According to vdW-DF2, a Sb-on-Pt substitution (Sb_Pt) (next to 6 S) in a sheet of Pt3SeS5 (substitution level 1/9) (remark: doubtful) has an E_vac − E_CBM of 4.87 eV.
According to LDA, the (110) surface plane of cubic CdSe (F-43m) (8.6 Å thick film) has an E_vac − E_CBM of 4.44 eV. When CdSe (wurtzite, P63mc) is measured, the electron affinity is 4.95 eV (300 K).
According to PBEsol, the (100) surface plane of ordered In0.2Al0.8P (I-4) (17.5 Å thick film) has an E_vac − E_CBM of 4.37 eV.
According to r2SCAN, the (001) surface plane of TiGeO4 (P21/c) (9.8 Å thick film) has an E_vac − E_CBM of 4.70 eV.
At the optB88-vdW level, the (10-10) surface plane of RbTlI2 (R-3m) (5.8 Å thick film) (remark: doubtful: a label or description may not fit the structure that was computed) shows an E_vac − E_CBM of 2.71 eV.
At the HSE06 level, the (010) surface plane of In3P2As (Cc) (6.3 Å thick film) shows an E_vac − E_CBM of 4.30 eV.
According to BEEF-vdW, the (010) surface plane of ordered In0.5Ga0.5BAs2 (P1) (7.4 Å thick film) has an E_vac − E_CBM of 4.67 eV.
At the HSE06 level, a sheet of MgSnSi2O6 (remark: doubtful) shows an E_vac − E_CBM of 0.69 eV.
At the r²SCAN+SOC level, the (100) surface of Ga5NAs4 (Imm2) (3.8 Å film) shows an E_vac − E_CBM of 3.57 eV.
According to r2SCAN, the (100) surface of CdSn4Te5 (I4/m) (9.8 Å film) has an E_vac − E_CBM of 3.97 eV.
At the HSE12s level, the (100) surface plane of α-Mg2C3 (13.2 Å thick film) shows an E_vac − E_CBM of 3.27 eV.
According to r²SCAN+rVV10, the (110) surface plane of ordered In0.5Ga0.5Bi (I-42d) (9.2 Å thick film) has an E_vac − E_CBM of 3.91 eV.
At the HSE03 level, the (010) surface plane of In3AsS3 (Cm) (6.1 Å thick film) shows an E_vac − E_CBM of 4.32 eV.
According to rMGGAC, a sheet of Hf3ZrS8 (R-3m) (2 layers) has an E_vac − E_CBM of 5.22 eV.
According to r2SCAN, the (11-20) surface plane of Cd2HgSSe2 (P3m1) (8.5 Å thick film) has an E_vac − E_CBM of 4.42 eV.
According to PBEsol, the (11-20) surface plane of Na2ScO6I (R-3) (11.0 Å thick film) has an E_vac − E_CBM of 5.31 eV.